breaking of the Si–N bond by two molecules of aqueous HF in a Si(NHSiH3)2(NH2)-NH2 cluster representing silicon nitride, with 3 extra water molecules treated explicitly, 1 mol L⁻¹ preassembled etchant, via an associative pathway
functional: ωB97M-V/C-PCM//B3LYP-D4
remark: this method missed its lab check; the change with temperature is unreliable; ωB97M-V's Si-N barriers are far below those from measured etch rates
decadic logarithm of the Eyring–Polanyi rate per bond in s⁻¹ at 80 °C with the pre-formed etchant complex at 1 mol dm⁻³: 7.5

aqueous cleavage of the Si-Si bond of Si(OH)-Si at a corner of a ten-atom cage cut from silicon and capped with H, as on a (111) face (a cluster model of silicon) by F⁻ with NH4⁺, with 3 extra water molecules treated explicitly, 1 mol L⁻¹ preassembled etchant, via an associative pathway
functional: LC-ωPBE-D3(BJ)/SMD//B3LYP-D4
remark: this method missed its lab check; the change with temperature is unreliable
decadic logarithm of the Eyring–Polanyi rate per bond in s⁻¹ at 80 °C with the pre-formed etchant complex at 1 mol dm⁻³: -1.9

the aqueous oxidation of the Si-H bond of Si(GeH3)3-H (a cluster model of SiGe) by peracetic acid with HF, 3 further explicit waters, etchant at 1 mol/L, its parts already together, one-step oxidation
functional: LC-ωPBE-D3(BJ)/SMD//B3LYP-D4
remark: this method missed its lab check; the change with temperature is unreliable
decadic logarithm of the Eyring–Polanyi rate per bond in s⁻¹ at 80 °C with the pre-formed etchant complex at 1 mol dm⁻³: -11.7

cleavage of the Ga-O bond in Ga(OH)2(H2O)-OSi(OH)3 (a model cluster for Ga silicate) by aqueous H3PO4, extra explicit waters: 3, etchant: 1 M, path: new group binds to the metal first
functional: ωB97M-V/C-PCM//B3LYP-D4
remark: this method missed its lab check; the change with temperature is unreliable; the metal has fewer neighbors than in many solids, so may react far more easily than its film; the metal may hold too few waters; ωB97M-V's barriers on metals are below measured ones; forms with a further bridge, which can be much lower, were left out
lg(k/s⁻¹) per bond from Eyring theory at 80 °C and c(etchant) = 1 mol/L: 7.6
lg(k/s⁻¹) per bond from Eyring theory at 160 °C and c(etchant) = 1 mol/L: 8.4

hydrolysis of the B-O bond in B(OH)2-OSi(OH)3 (a borosilicate glass cluster model) by water in aqueous solution, no additional explicit waters, 1 M etchant, direct pathway without adduct formation
functional: ωB97M-V/C-PCM//B3LYP-D4
remark: this method missed its lab check; the change with temperature is unreliable
log10 of the Eyring rate constant per bond (s⁻¹) in pure water at 80 °C: -10.5
log10 of the Eyring rate constant per bond (s⁻¹) in pure water at 160 °C: -7.1

NH3-assisted hydrolysis of the Ge–Si bond in the SiGe cluster model Ge(SiH3)2(OH)-SiH3 in aqueous solution, microsolvated by 3 extra waters, 1 mol/L etchant, associative route
functional: PBE0-D3(BJ)/SMD//B3LYP-D4
remark: this method missed its lab check; the change with temperature is unreliable; ωB97M-V's barriers for Ge and SiGe are far above those from measured etch rates
lg(k/s⁻¹) per bond from Eyring theory at 80 °C and c(etchant) = 1 mol/L: -6.1

aqueous-phase reaction Si(OH)3-Si(OH)3 + HF2⁻ (Si–Si cleavage, Si cluster model), microsolvated by 3 extra waters, 1 mol/L etchant, associative route
functional: PBE0-D3(BJ)/SMD//B3LYP-D4
remark: this method missed its lab check; the change with temperature is unreliable
lg(k/s⁻¹) per bond from Eyring theory at 80 °C and c(etchant) = 1 mol/L: 0.1

the aqueous cleavage of the Ge-H bond of GeH2(SiH3)-H (a cluster model of SiGe) by OH⁻ with N(CH3)4⁺, 3 further explicit waters, etchant at 1 mol/L, its parts already together, direct path with no adduct
functional: PBE0-D3(BJ)/SMD//B3LYP-D4
remark: this method missed its lab check; the change with temperature is unreliable; rough, as its top isn't a saddle; ωB97M-V's barriers for Ge and SiGe are far above those from measured etch rates
decadic logarithm of the Eyring–Polanyi rate per bond in s⁻¹ at 80 °C with the pre-formed etchant complex at 1 mol dm⁻³: -5.9